- SnO2 (P42/mnm) with W on 4.17% of the Sn sites (1.1×10²¹ cm⁻³), periodic array of neutral dopants, at the undoped r2SCAN lattice, no spin-orbit coupling: TASK on r²SCAN geometries (remark: not checked against measurements; dopant states pin the Fermi level, so the carrier count is an estimate) calculated mean energy of the majority-spin W d level in the gap (above the valence band edge) 2.17 eV, calculated bottom of the majority-spin W d level in the gap (above the valence band edge) 2.16 eV, calculated top of the majority-spin W d level in the gap (above the valence band edge) 2.17 eV, filling of the majority-spin W d level in the gap 100 %, share on W of the majority-spin W d level in the gap 72 %